clean Mo(110) surface, reaction [O]* + MoO2Cl2 → Cl* + [O]MoO2Cl* at a full inhibitor layer of CF3COOH (bound by CF3COOH → C2OF3* + O* + ½ H2; 3.9 per nm²), A = 1.54 nm² per cell by r2SCAN+rVV10 (remark: not checked against measurements; what leaves is a radical) → net reaction energy with reactants and products at infinite separation 3.56 eV
a-SiO₂ (4.1 OH/nm²), reaction O-[C3H9Si]* + Ni(dmap)2 → O-Ni(dmap)* + [C3H9Si]dmap (Ni(dmap)2 = bis(1-dimethylamino-2-propoxo)nickel) at a full inhibitor layer of (dimethylamino)trimethylsilane (bound by SiMe3(NMe2) + H* → SiC3H9* + C2H7N; 2.8 per nm²), less one molecule per cell,, A = 1.45 nm² per cell by HSE06-D3(BJ)//r2SCAN+rVV10 (remark: not checked against measurements; its electronic state is in doubt; one patch of a glass that a learned potential made; the slab has a lower form) → reaction energy with the products still adsorbed, referenced to the separated reactants 1.29 eV
a-HfO₂ (6.7 OH/nm²), Si2H6 adsorbed, 1.19 nm² slab cell, gas phase at 10 Pa by transition-state theory on r2SCAN+rVV10 (remark: not checked against measurements; one patch of a glass that a learned potential made) → log10 of the equilibrium fractional coverage of the molecular (non-dissociated) precursor state at 250 °C, ignoring its reactions -6.0
clean W(110) surface, reaction Hf(NMe2)4 → Hf(NMe2)3* + NMe2* (Hf(NMe2)4 = tetrakis(dimethylamido)hafnium) at a full inhibitor layer of (tert-butyl)(dimethylamino)dimethylsilane (bound by SiMe2(tBu)(NMe2) → SiC8H20N* + ½ H2; 2.0 per nm²), 1.48 nm² slab cell, gas phase at 10 Pa by transition-state theory on optB88-vdW//r2SCAN+rVV10 (remark: not checked against measurements; a higher saddle may lie on the way; the inhibitors move aside, over an unknown barrier; with estimated vibrations) → log10 of the rate constant from the adsorbed state in s⁻¹ at 250 °C -24.1